Calculated properties

free-standing (101) slab of tetragonal (P42/nmc) HfO₂ with 6 cation layers, indexed on a 3.6 × 3.6 × 5.2 Å cell, bare, doped with 2 Lu for Hf and 1 O vacancy per 45 Å² cell, dopants in the second cation layer | one-shot HSE06 on r²SCAN+rVV10 orbitals and geometries (remark: the same calculation in r2SCAN+rVV10 missed its lab check; the doped film is only metastable; includes the doped film's leaving its phase with the dopants in the middle) | segregation energy from the film's middle (negative if favorable) -0.062 eV per Lu